Calculated properties

1. low-density amorphous InGaZnO4 (5.24 g/cm³), O atom (bonded to 2 In and 1 Ga; to 3 In and 1 Ga without the defect; 3.05 Å from the defect) at an O vacancy (charge 0; the missing O was bonded to 1 In, 2 Ga and 1 Zn; nearest metals Zn at 1.7 Å, Ga at 1.8 Å, Ga at 1.9 Å, In at 2.5 Å and Zn at 3.7 Å): HSE06 on r2SCAN geometries (remark: such values missed their lab check; a learned potential made the glass; the sign means little, as η is near 1) electric quadrupole coupling constant C_Q of the O-17 nucleus 4.60 MHz
2. amorphous mixed oxide of indium, gallium and zinc in the atomic proportions 1:3:2, O atom (bonded to 1 In, 1 Ga and 1 Zn; 2.53 Å from the defect) at interstitial H (charge -1; as H on metal; nearest metals Ga at 1.6 Å, Ga at 2.5 Å, Zn at 2.8 Å, Zn at 2.9 Å and Zn at 3.4 Å): HSE06 on r2SCAN geometries (remark: such values missed their lab check; a learned potential made the glass; usually not the lowest form at this charge; includes a lasting rearrangement of the glass) electric quadrupole coupling constant C_Q of the O-17 nucleus 5.32 MHz
3. amorphous mixed oxide of indium, gallium and zinc in the atomic proportions 10:1:1, O atom (bonded to 2 In, 1 Ga and 1 Zn at 1.95 to 2.33 Å), defect-free quenched configuration #2: r²SCAN (remark: such values missed their lab check; a learned potential made the glass) electric quadrupole coupling constant C_Q of the O-17 nucleus 2.77 MHz, asymmetry η_Q of the quadrupole coupling tensor 0.45
4. amorphous mixed oxide of indium, gallium and zinc in the atomic proportions 3:1:1, O atom (bonded to 3 In and 1 Zn at 2.10 to 2.27 Å), defect-free quenched configuration #3: LAK on r2SCAN geometries (remark: such values missed their lab check; a learned potential made the glass) electric quadrupole coupling constant C_Q of the O-17 nucleus -2.36 MHz